compound, symmetry, system, theory, result
ZrNiSi2 (zirconium nickel silicide), P4/nmm, -, HSE06, lowest q = 0 optical phonon frequency ν_opt (minus sign if imaginary) 149.2 cm⁻¹
YAg5As (yttrium silver arsenide), P4/mmm, -, MACE-MPA-0 (machine-learned potential), lowest q = 0 optical phonon frequency ν_opt (minus sign if imaginary) 46.55 cm⁻¹
Ge2As2Te5, P-3m1, -, LDA, lowest q = 0 optical phonon frequency ν_opt (minus sign if imaginary) -49.75 cm⁻¹
RbNa2PS4, I-42m, -, SG4, lowest q = 0 optical phonon frequency ν_opt (minus sign if imaginary) 56.08 cm⁻¹; ε_∞ (isotropic average) 3.629; orientationally averaged refractive index in the long-wavelength limit 1.905; n_e − n_o 0.013
CaBaOS, P63mc, -, PBEsol+U+D4, lowest q = 0 optical phonon frequency ν_opt (minus sign if imaginary) 50.01 cm⁻¹; ε_∞ (isotropic average) 4.078; orientationally averaged refractive index in the long-wavelength limit 2.019; n_e − n_o -0.011
CoSb2-type iridium dinitride, -, uniaxial strain ε = -0.75% along [100], r2SCAN, lowest q = 0 optical phonon frequency ν_opt (minus sign if imaginary) 177.4 cm⁻¹
Zn2SnPbSb4, I-4, -, PET-OMat-S (machine-learned potential), lowest q = 0 optical phonon frequency ν_opt (minus sign if imaginary) 40.95 cm⁻¹
PtSiS, Pca21, -, PBEsol, lowest q = 0 optical phonon frequency ν_opt (minus sign if imaginary) 117.0 cm⁻¹; ε_∞ (isotropic average) 15.07; orientationally averaged refractive index in the long-wavelength limit 3.882
SiC, I212121, at 10 GPa, r2SCAN, lowest q = 0 optical phonon frequency ν_opt (minus sign if imaginary) 245.4 cm⁻¹
KSe8 (potassium selenide), I-4m2, -, SevenNet-0 (machine-learned potential), lowest q = 0 optical phonon frequency ν_opt (minus sign if imaginary) -28.20 cm⁻¹
intermetallic Rh8PdPt, P4/m, -, r2SCAN, lowest q = 0 optical phonon frequency ν_opt (minus sign if imaginary) 127.4 cm⁻¹
Cs2SrCdBi2, P-4m2, on the lattice of Cs2SrMgBi2, HSE12, lowest q = 0 optical phonon frequency ν_opt (minus sign if imaginary) 38.46 cm⁻¹